{"compound": "Nb2AlC", "space_group": "R-3m", "system": "biaxially strained by -1.5% in the (0001) plane", "method": "GGA-PBEsol", "average DOS within approximately ±0.2 eV of the Fermi level [states/eV per atom]": 0.577, "avg. Fermi velocity vF [10⁵ m/s]": 3.992, "strain-induced change in total energy [meV atom⁻¹]": 7.056, "direction-averaged in-plane stress σip (positive for tension) [GPa]": -5.018}
{"compound": "Sc7InO12", "space_group": "Pm", "method": "r²SCAN", "maximum zone-centre phonon frequency ω_max of the modelled cell [1/cm]": 676.2}
{"compound": "Zn5Ag", "space_group": "P4/mmm", "method": "DFT-LDA", "lowest zone-centre optic mode frequency (negative when imaginary) [1/cm]": 68.37}
{"compound": "NbIr", "space_group": "P4/mmm", "system": "biaxially strained by -1.6% in the (110) plane", "observed": "unstrained NbIr (phase not stated): band gap = 0 eV (a metal, no gap)", "method": "HSE", "theoretical electronic band gap [eV]": 0.00}
{"compound": "AgCd2InS4", "space_group": "I-42m", "system": "biaxially strained by -3% in the (001) plane", "method": "HSE", "theoretical electronic band gap [eV]": 1.78}
{"compound": "GePTe3", "space_group": "R-3", "method": "rVV10", "remark": "without LO-TO splitting", "maximum zone-center phonon frequency (no LO-TO splitting) [1/cm]": 266}
{"compound": "InGa2P2As", "space_group": "I-4m2", "method": "r²SCAN", "a-axis length [Å]": 4.002, "c-axis lattice parameter [Å]": 17.10, "density [g cm⁻³]": 4.744, "average nearest-neighbor distance [Å]": 2.424, "distance from indium to the closest atom in its first coordination shell [Å]": 2.532, "maximum distance from In to its first-shell neighbors [Å]": 2.532}
{"compound": "MnRu3Sn8", "space_group": "P422", "method": "r²SCAN", "ΔEf [eV/atom]": -0.09}